Simulation summary

[r2SCAN meta-GGA] HfZrNiIr [F-43m, cubic]: mean atoms-in-molecules (AIM) basin volume for Hf = 13.5 Å3, mean atoms-in-molecules (AIM) basin volume for Zr = 13.2 Å3, mean atoms-in-molecules (AIM) basin volume for Ni = 16.1 Å3, mean atoms-in-molecules (AIM) basin volume for Ir = 25.0 Å3
[r2SCAN meta-GGA] Y [Fmm2]: closest Y–Y contact distance = 3.55 Å
[r2SCAN+rVV10] AgXeF9 [I4/m, tetragonal]: electron band mass = 20.00 m_e
[r2SCAN meta-GGA] Cu3Al2 [R-3m, rhombohedral]: ħω_p (intraband, unscreened) = 7.48 eV, lowest principal unscreened plasma frequency = 7.01 eV, lowest plasmon energy ħω_pl = 15.69 eV, LSPR quality factor −ε′/ε″ (λ = 633 nm) = 0.05, solar absorptance of an opaque sample = 33 %, VLT (10 nm film) = 15 %